First-principles data

formula; system; theory; remark; result
α-cristobalite SiO2(101) with a single-silanol density of 4.9 nm⁻²; band of the symmetric C-H stretch of CH3 bonded to Si (2 modes per cell) at the reacting site after the step O-H* + SiMe3(OMe) → O-SiMe2(OMe)* + CH4, 1.6 nm² supercell; rev-vdW-DF2; "not checked against measurements; the product may have lower forms"; I_IR per cell (E ⊥ surface) 4.8 km/mol
adsorbate-free Si(100) with tilted dimers in a p(2×2) arrangement; "band of the antisymmetric C-H stretch of CH3 bonded to N (the higher in wavenumber of 2 such; 9 modes per cell) at the reacting site after the step HfCp(NMe2)3 → Hf(C5H5)(NMe2)2* + NMe2*, 1.2 nm² supercell"; PBEsol; "not checked against measurements; the product may have lower forms; rough, from few k-points"; per-cell infrared absorption intensity summed over x and y in the surface plane 150 km/mol
β-Si3N4(0001) with NH2 and NH coverages of 6.0 and 6.0 nm⁻²; band of the symmetric N-H stretch of hydrogen-bonded NH2 bonded to Ru and Si (one mode per cell) at the reacting site after the step Ru(dmbd)(CO)3 → Ru(dmbd)(CO)2* + CO (dmbd = 2,3-dimethylbutadiene), 1.5 nm² supercell; r2SCAN+rVV10; "not checked against measurements; the product may have lower forms"; I_IR per cell (E ⊥ surface) 13 km/mol